Simulation summary

1. 3C-SiC, substitutional Ni on the Si site, 3C polytype, charge 0, spin 1, about Cs symmetry, nucleus: C with 4 Si at 1.88 to 1.89 Å, 4.76 Å from the atom with the most spin, mean of 2 alike: PBEsol on HSE06 geometries carbon-13 contact hyperfine coupling 6.24 MHz, dipolar part of the ¹³C hyperfine interaction, (A∥ − A_iso)/2 1.21 MHz, Voronoi atomic spin population ρ 0.022 electrons
2. C in Fd-3m, substitutional Mg atom adjacent to a substitutional Be atom, charge -1, spin 1/2, about Cs symmetry, nucleus: C with 4 C at 1.49 to 1.55 Å, 1.49 Å from the atom with the most spin: PBEsol on HSE06 geometries carbon-13 contact hyperfine coupling -11.2 MHz, dipolar part of the ¹³C hyperfine interaction, (A∥ − A_iso)/2 1.02 MHz, Voronoi atomic spin population ρ 0.002 electrons